Compound, Symmetry, Case, Functional, Remark, Result
amorphous Al2O3 with 7.2 OH per nm², -, "reaction O-[C4H12NSi]* + WF6 → O-WF5* + [C4H12NSi]F at a full inhibitor layer of bis(dimethylamino)dimethylsilane (bound by SiMe2(NMe2)2 + H* → SiC4H12N* + C2H7N; 1.8 per nm²), less one molecule per cell,, 1.11 nm² cell", r2SCAN+rVV10, not checked against measurements; an unconfirmed saddle; one patch of a glass that a learned potential made; other bonds change too; the slab has a lower form, TS energy relative to separated reactants -0.40 eV; activation barrier relative to the adsorbed state 0.69 eV
"aqueous Si(OSiH3)2F-OSiH3 + F⁻ reaction (Si–O cleavage, SiO2 cluster model)", -, "3 further explicit waters, etchant at 1 mol/L, associative path", r2SCAN-D4/SMD//B3LYP-D4, this method missed its lab check, "G(reactant complex) − G(separated reactants) at 25 °C 19.3 kJ/mol; Gibbs energy of activation Δ‡G for TS1 measured from the isolated reactants (formation of the Si-F bond, 25 °C) 29.7 kJ/mol; Gibbs energy change from the separated reactants to the first intermediate (adduct) at 25 °C 1.7 kJ/mol; ΔG_TS2 relative to the free reactants (Si-O bond forming, T = 25 °C) 33.5 kJ/mol; second-intermediate free energy referenced to the free reactants (adduct, 25 °C) 31.7 kJ/mol; free energy at 25 °C of the third activated complex (3 hydrogen transfers) with the separated reactants taken as zero 59.1 kJ/mol"
"In-Ga-Zn oxide (amorphous, 2:1:1 metal atomic ratio)", -, "O atom (bonded to 2 In and 1 Zn; to 3 In and 1 Zn without the defect; 2.22 Å from the defect) at an O vacancy (charge +2; the missing O was bonded to 4 In; nearest metals In at 2.1 Å, In at 2.5 Å, In at 2.6 Å, In at 2.7 Å and Zn at 3.6 Å)", r2SCAN meta-GGA, "such values missed their lab check; a learned potential made the glass; the sign means little, as η is near 1", ¹⁷O C_Q -2.67 MHz; asymmetry ηQ of the quadrupole coupling tensor 0.97
amorphous indium gallium oxide (In:Ga = 1:1 in atomic ratio) with interstitial fluorine, -, "at a site where it rests at charge -1 as a fluoride ion, with F bonded to In at 2.17 Å, In at 2.18 Å, In at 2.24 Å, Fermi level at the conduction band minimum, against ½F2", HISS, a learned potential made the glass; not checked against measurements; one site in one model, formation energy in charge state -1 -3.72 eV
otherwise H-saturated Si(110), -, "reaction SiH3CH3(g) → SiH2CH3* + H* (dissociative adsorption) at two bonded surface atoms (bare Ge and bare Ge), 1.25 nm² cell", r2SCAN+rVV10, not checked against measurements, reactant adsorption energy (negative if bound) -0.44 eV; ΔE_rxn from the separated reactants to the product -1.79 eV
H-passivated Si(001)-(2×1) with nonrebonded SB step edges, -, "reaction Si3H8(g) + H* → SiH3* + Si2H6(g) (exchange with a surface group; the molecule's Si atom gives one of its own H atoms to the leaving group, and takes the surface's) at a surface Si atom at a step's edge, 4.73 nm² cell", transition-state theory on ωB97M-V//r2SCAN+rVV10 with a CCSD(T) cluster correction, not checked against measurements, "base-10 logarithm of the per-site rate (s⁻¹, per free site) of barrier crossing from the gas at 1 Torr and 400 °C -9.0; base-10 logarithm of the per-site rate (s⁻¹, per free site) of barrier crossing from the gas at 1 Torr and 600 °C -6.6; base-10 logarithm of the per-site rate (s⁻¹, per free site) of barrier crossing from the gas at 1 Torr and 800 °C -5.0; base-10 logarithm of the per-site rate (s⁻¹, per free site) of barrier crossing from the gas at 1 Torr and 1000 °C -3.9; log10 of the rate coefficient in s⁻¹ for crossing the barrier out of the adsorbed state at 400 °C -0.7; log10 of the rate coefficient in s⁻¹ for crossing the barrier out of the adsorbed state at 600 °C 2.4"
m-HfO2, -, "Sn(Hf), net spin 1 μB at charge -1 and 0 μB at charge -2", HSE06 hybrid DFT, one charge is never the lowest (negative U); such values missed their lab check, "relaxation energy in charge state -1, from the equilibrium geometry of charge state -2 1.18 eV; Huang–Rhys factor for lattice relaxation after the charge-state change -2 → -1, evaluated in charge state -1 23; effective phonon frequency ħΩ for charge state -1 in the -1/-2 configuration coordinate diagram 45 meV; relaxation energy in charge state -2, from the equilibrium geometry of charge state -1 1.11 eV; Huang–Rhys factor for lattice relaxation after the charge-state change -1 → -2, evaluated in charge state -2 23; effective phonon frequency ħΩ for charge state -2 in the -1/-2 configuration coordinate diagram 42 meV"
t-ZrO2 (space group P42/nmc) with uncompensated vacancies on 3.12% of the O sublattice, -, "clamped to the polar phase's (111) plane at -2% biaxial strain, in its own lowest orientation, Zr32O62 cell", DFT-LDA, not checked against measurements, shortest axis of the pseudocubic unit cell 5.015 Å; middle pseudocubic lattice parameter 5.036 Å; maximum pseudocubic lattice parameter 5.073 Å
NiAl, "Pm-3m, no. 221", "in shear on (112) along [-1-11], other stresses relaxed", RPBE, -, true shear stress τ at γ = 42% 7.25 GPa; true shear stress τ at γ = 45.5% 7.17 GPa
SiI2N(CH3)2(ads) → SiIN(CH3)2(ads) + I(ads) on hexagonal MoSi2(10-11) (Si termination), -, -, harmonic transition-state theory on r2SCAN+rVV10//rev-vdW-DF2, the same calculation in rev-vdW-DF2 missed its lab check on barriers; the surface itself rearranges, "log10 of the site-normalized backward rate constant in s⁻¹ at unit coverages, 300 °C 3.3"
the gas-phase dissociation SiCl2(NiPr2)⁻ → SiCl(NiPr2) + Cl⁻, -, -, ωB97M-V//ωB97X-D3(BJ), not checked against measurements, dissociation energy at 0 K 1.47 eV
[SbCl5(H2O)](aq), -, "octahedral, singlet", ωB97M-V/SMD//B3LYP-D4 with no outer waters, -, smallest Sb–Cl Wiberg bond index (WBI) 0.67; maximum Sb–Cl Wiberg bond index 0.69; WBI(Sb–OH₂) 0.29